Calculated properties

AMSET (on r2SCAN's bands) gives In7SbSi8O28 (space group C2) (wavelength: 310, thickness: 1000, diameter: 30, bias: 2, gap: own, bands: semilocal) a mobility of electrons in the photodiode of 21.8 cm²/(V s) and a mobility of holes in the photodiode of 0.4 cm²/(V s).